Simulation summary

Calculations on CdHg4SeTe4 (P1, no. 1) with hybrid DFT (HSE06) (remark: doubtful: it includes the strain energy of another functional's geometry) yield a ΔH_mix relative to Cd5SeTe4 (I-4) and Hg5SeTe4 (I-4) of 1.842 meV/atom.
Calculations on Cd4HgSeTe4 (P1, no. 1) with DFT (LDA) (remark: doubtful: it includes the strain energy of another functional's geometry) yield a ΔH_mix relative to Cd5SeTe4 (I-4) and Hg5SeTe4 (I-4) of 3.217 meV/atom.